Calculated properties

DFT (r2SCAN) gives an In atom (neighbours O at 2.02, 2.08, 2.10, 2.10 and 2.36 Å; nearest metal Ga at 3.20 Å; 3.57 Å from the defect) at interstitial H (charge 0; as H on metal; nearest metals Zn at 1.7 Å, Zn at 1.7 Å, Ga at 3.1 Å, Ga at 3.2 Å and Zn at 3.4 Å) in amorphous InGaZnO4 (remark: a learned potential made the glass; the structure isn't a minimum in HSE06; this method's Ga and In couplings were 30 to 70% too small in two measured radicals; the isotropic part lacks core polarization; this form is never the stable one in HSE06) an isotropic ¹¹⁵In hyperfine coupling of -24.3 MHz, a principal ¹¹⁵In hyperfine value (smallest in size) of -23.7 MHz, a principal ¹¹⁵In hyperfine value (middle in size) of -24.2 MHz and a principal ¹¹⁵In hyperfine value (largest in size) of -24.9 MHz.